YAuZn2 (space group Cmcm) by DFT (r2SCAN) → field gradient Vzz (Au) -13.5 ×10²¹ V/m², field gradient's asymmetry (Au) 0.91, quadrupole coupling size (Au) 179 MHz, highest NQR line (Au) 101 MHz
tetragonal Pd$_4$Ti$_2$HfSb$_4$ (space group I-42m) by DFT (r2SCAN) (remark: signs depend on the cell's orientation) → electrons' part of the Pockels coefficient (r41) 0.56 pm/V, electrons' part of the Pockels coefficient (r63) 0.55 pm/V
tetragonal NbAs (001)/c-BN (110) interface by r2SCAN+rVV10 (remark: this method failed a lab check: work of separation) → work of separation 0.99 J/m²
orthorhombic ScAlN$_2$ (010) [wurtzite (10-10)]/cubic PbTe (100) interface by r2SCAN+rVV10 with HSE06 band edges (remark: this method missed its lab check) → conduction offset (film less substrate) 2.83 eV
monoclinic MgAuSe$_2$O$_6$ (space group C2/m), 197Au Mössbauer spectrum by DFT (r2SCAN) → quadrupole splitting (Au) 2.41 mm/s, field gradient Vzz (Au) 22.5 ×10²¹ V/m², field gradient's asymmetry (Au) 0.25
Bi$_2$Te$_2$S/GeH heterobilayer by r2SCAN+rVV10 with HSE06 band edges (remark: unreliable, as it has next to no gap) → electron barrier from the lower sheet into the upper -1.839 eV
orthorhombic CuPd$_6$Fe$_2$ (space group Fmmm) by r2SCAN + spin-orbit coupling → magnetic anisotropy constant 0.0065 MJ/m³, magnetic anisotropy energy 0.0026 meV per magnetic atom
hexagonal magnesium boron nitride by r2SCAN + spin-orbit coupling → undoped conductivity over relaxation time (a, 900 K) 0.00017 ×10¹⁸ per Ω m s, undoped conductivity over relaxation time (c, 900 K) 8.4e-05 ×10¹⁸ per Ω m s
A15 IrV$_3$ (space group Pm-3n) by r2SCAN0 → energy of formation -0.65 eV per atom
a-SiO$_2$–Ag$_3$Sr interface by DFT (r2SCAN) (remark: a learned potential made the glass) → unrelaxed work of separation 1.591 J/m²
tetragonal Mn$_2$CrNb$_3$ (space group P4/mmm) by DFT (r2SCAN) → mean spins with what they induce (Cr) 0.62 μB, mean spins with what they induce (Mn) 0.26 μB
KAu(IO3)4 (space group P1) by DFT (r2SCAN) → rms displacement at 298 K (I, a) 0.119 Å, rms displacement at 298 K (I, b) 0.110 Å, rms displacement at 298 K (I, c) 0.099 Å, rms displacement at 298 K (O, a) 0.143 Å, rms displacement at 298 K (O, b) 0.140 Å, rms displacement at 298 K (O, c) 0.140 Å
F-43m ScPdSb(110) on Pbca ZnAs(010) by r2SCAN+rVV10 with HSE06 band edges → valence offset (film less substrate) 0.46 eV, conduction offset (film less substrate) -0.05 eV
orthorhombic Al$_2$CO (aluminum monoxycarbide) (space group Pna2$_1$) by DFT (r2SCAN) (remark: signs depend on the cell's orientation) → electrons' part of the Pockels coefficient (r42) -0.01 pm/V, electrons' part of the Pockels coefficient (r23) -0.01 pm/V, electrons' part of the Pockels coefficient (r13) 0.18 pm/V, electrons' part of the Pockels coefficient (r51) 0.17 pm/V
hexagonal Mn$_6$ZrGe$_6$ (space group P6/mmm) by r2SCAN + spin-orbit coupling → magnetic anisotropy constant -0.21 MJ/m³, magnetic anisotropy energy -0.041 meV per magnetic atom
rhombohedral IrYBa$_3$O$_6$ (space group R-3c) by DFT (r2SCAN) → field gradient Vzz (Ir) 3.94 ×10²¹ V/m², field gradient's asymmetry (Ir) 0.00, quadrupole coupling size (Ir) 77.8 MHz, highest NQR line (Ir) 38.9 MHz
Ca3Rh(CN)3 (space group P63/m), at 300 K by DFT (r2SCAN) → median free path (heat carriers) 18 nm, median lifetime (heat carriers) 5.8 ps
tetragonal Sn$_2$Ni$_2$SrO$_7$ (space group I4/mmm) by DFT (r2SCAN) → magnon bandwidth 93 meV, slowest magnon speed 2.7 km/s
Mn5Co6Ru (space group Cmmm) by r2SCAN + spin-orbit coupling → magnetic anisotropy constant 0.086 MJ/m³, magnetic anisotropy energy 0.0069 meV per magnetic atom, bound on the energy product 162 kJ/m³
Pa2Os3Si (space group R-3m) by DFT (r2SCAN) → field gradient Vzz (Os) 26.3 ×10²¹ V/m², field gradient's asymmetry (Os) 0.48, quadrupole coupling size (Os) 546 MHz, highest NQR line (Os) 283 MHz
tetragonal AuAgLaGe$_2$ (space group I-4m2), 197Au Mössbauer spectrum by DFT (r2SCAN) → quadrupole splitting (Au) -0.91 mm/s, field gradient Vzz (Au) -8.58 ×10²¹ V/m², field gradient's asymmetry (Au) 0.00
triclinic AuZnF$_5$ (space group P-1) by DFT (r2SCAN) → field gradient Vzz (Au) -21.9 ×10²¹ V/m², field gradient's asymmetry (Au) 0.14
HfSiTe (space group P4/nmm), holes by r2SCAN + spin-orbit coupling (remark: The undoped crystal's own electrons and holes change the coefficient by 10 μV/K or more up to 10²¹ per cm³ at 300 K, up to 10²¹ at 600 K and up to 10²¹ at 900 K, and the second set's often at heavier doping and lower temperature too. Those values, of which some even have their sign reversed, hang on the overlap, and on giving electrons and holes the same relaxation time. r2SCAN can close a real gap. HSE06 gives these bands no gap) → Seebeck coefficient at 300 K (doping 1e+20 per cm³) -2 μV/K, Seebeck coefficient at 300 K (doping 1e+21 per cm³) -7 μV/K
Zr6FeSb2 (space group P-62m) by r2SCAN + spin-orbit coupling → orbital moments (spins along b, Fe) 0.046 μB